Ru2NiAl [Fm-3m], biaxial ε∥ = +1%, (001) plane by LDA => calculated electronic band gap 0.00 eV